Calculated properties

LaYPt2 (Amm2), (010) surface, 5.7 Å film / r2SCAN+D3(BJ)-ATM / γ_surf 1.48 J m⁻²
PdPtTe4 (C2/m), (110) surface, 7.9 Å thick film / HSE06 / electron work function 4.85 eV
RuMnLaP2 (I-4m2), neutral P(i) center, 25-atom supercell / r2SCAN / maximum host-atom displacement 0.546 Å
Al2GaCuRh2Hf3 (Cm) / r2SCAN / lattice parameter along the a axis 7.199 Å / b 12.41 Å / c lattice constant 3.319 Å
In4Sc4Y5 (P-1), Zr(Sc) center, site fraction 1/8 / r2SCAN / lattice parameter along the a axis 4.762 Å / b 8.847 Å / c lattice constant 9.084 Å / ⟨d⟩ from the doped site to its 12 NNs 3.290 Å / volumetric strain based on volume per atom -0.599 %
Zn2IrTa (I-4m2), (100) surface, 10.4 Å thick film / HSE06 (remark: doubtful: it includes the strain energy of another functional's geometry) / γ_surf 2.12 J m⁻²
AgAuZr2 (P4mm), neutral C(i) center, 32-atom cell, μ_i = μ_i(pure element) / r2SCAN+SOC (remark: doubtful: it includes the strain energy of another functional's geometry) / E_form 0.46 eV
MoCrNb (Imma) / r2SCAN / theoretical density 8.623 g cm⁻³ / average nearest-neighbor distance 2.659 Å / lattice parameter along the a axis 5.021 Å / b 5.185 Å / c lattice constant 7.126 Å / average nearest-neighbor distance around Cr (CN = 6) 2.527 Å